[LAK on r2SCAN geometries] amorphous In2O3, In atom (bonded to 5 O; 3.64 Å from the defect) at interstitial H (charge -1; as a hydroxyl; nearest metals In at 2.5 Å, In at 2.6 Å, In at 2.7 Å, In at 2.8 Å and In at 2.9 Å) (remark: such values missed their lab check, which had only other elements; a learned potential made the glass; it may ionize in a larger cell; metals trap two of the electrons, and in HSE06 such forms are almost never as stable as charge +1; includes a lasting rearrangement of the glass; the sign means little, as η is near 1): quadrupole coupling C_Q of ¹¹⁵In = -188 MHz
[r²SCAN] amorphous In-Ga-Zn oxide (In:Ga:Zn = 1:3:2), In atom (bonded to 5 O; to 4 O without the defect; 2.57 Å from the defect) at interstitial H (charge +1; as a hydroxyl; nearest metals Zn at 2.2 Å, Zn at 2.4 Å, In at 2.6 Å, Zn at 2.6 Å and Ga at 2.9 Å) (remark: such values missed their lab check, which had only other elements; a learned potential made the glass): quadrupole coupling C_Q of ¹¹⁵In = -222 MHz, field-gradient asymmetry η = 0.33
[r2SCAN+rVV10] near-interface Al-O bond (regular, non-defective) in the Al2O3/In0.5Ga0.5As(001) stack with the As-terminated substrate, 1.0 Å into the amorphous Al2O3 from interface 1, the upper As-terminated (001) face of In0.5Ga0.5As against Al2O3, total charge 0, reaction: Al-O + HCl → Al-Cl + H-O (remark: one path at one site in one model; the bonds that change differ from those named; an end point may not be fully relaxed; the path dips below its start; not checked against measurements): energy of the initial state relative to the neutral site alone and HCl in the gas = 0.44 eV
[r2SCAN+rVV10] SiO2(101) (α-cristobalite, 4.9 single silanols/nm²), band of the antisymmetric deformation of CH3 bonded to O (6 modes per cell) at the reacting site before the step O-Hf(OMe)3* + H2O → O-Hf(OH)(OMe)2* + MeOH (earlier: Hf(OMe)4 monomer binds at O-H and loses OMe as MeOH), 1.6 nm² surface cell (remark: such values missed their lab check in r2SCAN+rVV10): harmonic wavenumber (intensity-weighted mean) = 1487 cm-1, harmonic wavenumber with D in place of H = 1073 cm-1
[PBEsol on r2SCAN geometries] Ru2Al3 (I4/mmm), Ag on Ru's site, rich limits set by the pure elements or spontaneous vacancies, ignoring other compounds (remark: not checked against measurements): solution energy (Ru-rich, Ag from bulk Ag) = 1.27 eV, solution energy (Al-rich, Ag from bulk Ag) = -0.40 eV
[HSE] monoclinic HfO2, vacant oxygen site paired with a substitutional tungsten impurity at the hafnium site, charge -2, spin 1, on the O site with 3 Hf at a mean 2.08 Å, about C1 symmetry, nucleus: W with 4 O at 2.06 to 2.18 Å and 2 Hf at 2.75 to 2.77 Å, part of the defect and with the most spin (remark: transition-metal guests' couplings missed their lab check; the ground state is unsure; the orbital term is left out, and may be large; the isotropic part lacks core polarization; in a test radical the isotropic part was over 25% off the all-electron value): axial ¹⁸³W hyperfine coupling b (A∥ = a + 2b) = 13.1 MHz
[PBEsol on rescaled r2SCAN geometries (VASP)] Au (Fm-3m), interstitial oxygen at an intrinsic stacking fault on the (111) plane, with respect to its lowest-energy site in the bulk (remark: not checked against measurements): site energy (3.0 Å from the fault's middle, beside 4 Au) = -0.002 eV
[r2SCAN with HSE06 band edges] Zn7MgSe8 (F-43m), interstitial nitrogen, atomically ordered alloy (remark: a lower state may be missing): highest stable charge = 1 e, lowest stable charge = -1 e
[LAK on r2SCAN geometries] amorphous GaZnO_x (Ga/Zn = 1/2), Ga atom (neighbours O at 1.81, 1.84, 1.89 and 1.96 Å; nearest metal Zn at 2.78 Å; 2.93 Å from the defect) at interstitial H (charge +1; as a hydroxyl; nearest metals Ga at 2.4 Å, Zn at 2.5 Å, Zn at 2.6 Å, Zn at 2.8 Å and Ga at 2.9 Å) (remark: such values missed their lab check; a learned potential made the glass; includes a lasting rearrangement of the glass): quadrupole coupling C_Q of ⁷¹Ga = 37.0 MHz, field-gradient asymmetry η = 0.21
[r²SCAN] Cu (Fm-3m), vacancy-mediated lanthanum diffusion, substituting for Cu, as a complex with a vacant Cu site (remark: not checked against measurements): migration barrier (in all three dimensions) = 1.33 eV, top of the highest hop in which the guest moves (above the lowest guest-vacancy pair) = 1.33 eV, solute-vacancy binding energy (positive if they attract) = 1.38 eV
[r2SCAN on HSE06 geometries] α-Al2O3 (R-3c), substitutional zinc impurity at the aluminum site paired with a substitutional magnesium impurity at the aluminum site, charge 0, spin 1, about C1 symmetry, nucleus: Zn with 6 O at 1.92 to 2.24 Å, part of the defect, 2.24 Å from the atom with the most spin (remark: the isotropic part lacks core polarization): isotropic ⁶⁷Zn hyperfine coupling a = -43.3 MHz, axial ⁶⁷Zn hyperfine coupling b (A∥ = a + 2b) = -3.94 MHz
[LAK on r2SCAN geometries] ZnTe (F-43m) with In on 6.25% of the Zn sites (1.1×10²¹ cm⁻³), periodic array of neutral dopants, at the undoped r2SCAN+rVV10 lattice, no spin-orbit coupling (remark: not checked against measurements; its carriers are neither clearly free nor bound): magnetic moment per dopant = 1 μB, magnetic moment on In = 0.23 μB, magnetic moment on In's neighbors = 0.42 μB
[HSE06 on r2SCAN+rVV10 geometries] monoclinic (P21/c) Hf0.5Zr0.5O2 with Al on 12.5% of the cation sites and W on 6.25% of the cation sites, stress-free, one quasi-random Hf13Zr13Al4W2O64 cell (remark: not checked against measurements): calculated band gap (counting any defect levels) = 4.0 eV
[RPBE ΔSCF on r2SCAN+rVV10 geometries] bare Ir(111) surface, surface Ir atom (bonded to 9 Ir, and to Cl and W of the adsorbate; 0.1 Å above the adsorbate-free surface's top heavy atom; one of 2 alike) beside intact adsorbed WCl5, surface coverage 0.98 nm⁻² (remark: its lab check passed, but had no case like this): core-level Ir 4f7/2 binding energy (from the Fermi level, calibrated to one measured line) = 60.62 eV, core-level Ir 4f7/2 binding-energy shift (relative to the substrate's own line) = -0.19 eV
[optB88-vdW//rev-vdW-DF2] the reaction Al(CH3)3* → Al(CH3)2* + CH3* on Al-terminated RuAl(100) precovered with 22.3 Ru per nm², 1.07 nm² cell (remark: the same calculation in rev-vdW-DF2 missed its lab check on clean surfaces' barriers; the program warned about an electronic state; an adsorbed state may be short-lived; the surface itself rearranges; the layer rearranges into a lower form than its reference; the layer has a lower arrangement that the search missed; the layer is metastable; no saddle was found on the path): energy of the proposed path's top above the separately adsorbed products = 0.68 eV
[r²SCAN] O vacancy decorated with H and F near the interface of amorphous SiO2 on amorphous InGaZnO4, 3.3 Å from interface 1 on the amorphous InGaZnO4 side (remark: one site in one model; includes a wider rearrangement of the stack; a lower structure may be missing; not checked against measurements): passivation reaction energy (negative if exothermic) exchanging atoms with H2 molecules and F2 molecules (Fermi level at mid-gap of amorphous InGaZnO4) = -4.51 eV, passivation reaction energy (negative if exothermic) from HF (Fermi level at mid-gap of amorphous InGaZnO4) = -1.70 eV